DFT results

[LDA] Ir3Rh in C2/m, (010) face, 8.1 Å thick: E_vac − E_F = 4.71 eV
[PBE] ZrNi4As2 in P42/mnm: DOS near E_F (about ±0.4 eV) = 0.729 states/eV per atom
[PBEsol] ZrN, (10-10) film, about 11 Å thick, with P for the outermost N: E_vac − E_F = 4.88 eV
[PET-MAD-S 1.6 (machine-learned potential)] Sr2AlInSn2 in P63mc: K_0 = 38 GPa